Computed values

* substitutional Cu on the Ni site at the Σ7(321)[1̄11] symmetric tilt grain boundary in CsCl-type NiAl, 3.26 solute atoms/nm²: LAK + Landauer transport (remark: the same calculation in r2SCAN missed its lab check on pure metals' clean boundaries; may not be converged) ΔRA relative to the clean boundary -0.001 fΩ m², area-specific resistance 0.789 fΩ m², R̄ 45.2 %, G/A (Landauer) 0.5720 ×10¹⁵ S/m²